[r2SCAN+rVV10] amorphous SiO2 with 4.1 OH per nm², reaction O-[C5H13O2Si]* + Hf(NMe2)4 → O-Hf(NMe2)3* + [C5H13O2Si]NMe2 (Hf(NMe2)4 = tetrakis(dimethylamido)hafnium) at a full inhibitor layer of trimethoxy(propyl)silane (bound by Si(nPr)(OMe)3 + H* → SiC5H13O2* + CH4O; 2.8 per nm²), 1.45 nm² cell (remark: one patch of a glass that a learned potential made; the slab has a lower form): Bader net atomic charge of the reacting O at the saddle point = -1.60 e, Bader net atomic charge of the reacting Si at the saddle point = 3.17 e, Bader net atomic charge of the reacting Hf at the saddle point = 2.50 e, Bader net atomic charge of the reacting N at the saddle point = -1.50 e